Calculated properties

CaBiSe2F [P4/nmm]; r²SCAN+rVV10; vib. free energy (50 K): 27 meV/atom; vib. free energy (100 K): 21 meV/atom; vib. free energy (200 K): -2 meV/atom; vib. free energy (298 K): -36 meV/atom; vib. free energy (600 K): -183 meV/atom; vib. free energy (1000 K): -439 meV/atom
Ca₃CoC₃N₃ [P6₃/m, hexagonal]; r²SCAN; vib. free energy (50 K): 85 meV/atom; vib. free energy (100 K): 83 meV/atom; vib. free energy (200 K): 73 meV/atom; vib. free energy (298 K): 55 meV/atom; vib. free energy (600 K): -33 meV/atom; vib. free energy (1000 K): -203 meV/atom
CrCl3 [C2/m], at 300 K; r²SCAN+U+rVV10; lattice thermal conductivity (kL): 7.9 W/m-K; phonon thermal conductivity of the isotopically pure crystal: 8.1 W/m-K; lattice thermal conductivity at a crystallite size of 100 nm: 5.4 W/m-K; lattice heat diffusivity: 4.7 mm²/s; heat capacity at constant volume (Cv): 1.67 MJ/(m³ K); mode-heat-capacity-weighted average anharmonic linewidth as a percentage of frequency: 0.81
PtPd₂MgO₆ [Cmmm, orthorhombic], positive charge carriers (holes); HSE06 with spin–orbit coupling; Seebeck coefficient S at T = 300 K and doping concentration 1e+18 cm⁻³: 509 μV/K; Seebeck coefficient S at T = 300 K and doping concentration 1e+19 cm⁻³: 319 μV/K; Seebeck coefficient S at T = 300 K and doping concentration 1e+20 cm⁻³: 167 μV/K; Seebeck coefficient S at T = 300 K and doping concentration 1e+21 cm⁻³: 63 μV/K
Ba4InTaO8 [Cmmm], holes; HSE06 with spin–orbit coupling; Seebeck coefficient S at T = 900 K and doping concentration 1e+18 cm⁻³: 832 μV/K; Seebeck coefficient S at T = 900 K and doping concentration 1e+19 cm⁻³: 634 μV/K; Seebeck coefficient S at T = 900 K and doping concentration 1e+20 cm⁻³: 437 μV/K; Seebeck coefficient S at T = 900 K and doping concentration 1e+21 cm⁻³: 248 μV/K
CuSeO₄·H₂O [P-1, triclinic], 300 K; r²SCAN; phonon frequency at 50% of cumulative κ_lat (grain size 100 nm): 60 cm^-1; phonon frequency at 90% of cumulative κ_lat (grain size 100 nm): 185 cm^-1
CrCu₂S₄ [I-42m, tetragonal]; r²SCAN+rVV10; energy above the convex hull: 146 meV/atom; E_coh: 3.91 eV atom⁻¹; density: 3.77 g/cm3
baddeleyite-type TiO₂, 600 K; r²SCAN; single-grain lattice thermal conductivity κl (a axis, 100 nm grain): 4.4 W/m-K; κL ∥ b (within one 100 nm grain): 4.8 W/m-K; κL ∥ c (within one 100 nm grain): 4.6 W/m-K
WZ AlAs, positive charge carriers (holes); r²SCAN with spin–orbit coupling; Seebeck coefficient S at T = 300 K and doping concentration 1e+18 cm⁻³: 445 μV/K; Seebeck coefficient S at T = 300 K and doping concentration 1e+19 cm⁻³: 260 μV/K; Seebeck coefficient S at T = 300 K and doping concentration 1e+20 cm⁻³: 124 μV/K; Seebeck coefficient S at T = 300 K and doping concentration 1e+21 cm⁻³: 40 μV/K
HgAg₂GeTe₂S₂ [C2, monoclinic], CB electrons; HSE06 with spin–orbit coupling; Seebeck coefficient S at T = 300 K and doping concentration 1e+18 cm⁻³: -229 μV/K; Seebeck coefficient S at T = 300 K and doping concentration 1e+19 cm⁻³: -82 μV/K; Seebeck coefficient S at T = 300 K and doping concentration 1e+20 cm⁻³: -42 μV/K
Ag6Au12Sb [R-3]; r²SCAN; cell volume per atom: 18.5 A^3/atom
Sn₂Pd₂NbY [Pmn2₁, orthorhombic], positive charge carriers (holes); HSE06 with spin–orbit coupling; Seebeck coefficient S at T = 300 K and doping concentration 1e+18 cm⁻³: 511 μV/K; Seebeck coefficient S at T = 300 K and doping concentration 1e+19 cm⁻³: 317 μV/K; Seebeck coefficient S at T = 300 K and doping concentration 1e+20 cm⁻³: 158 μV/K; Seebeck coefficient S at T = 300 K and doping concentration 1e+21 cm⁻³: 70 μV/K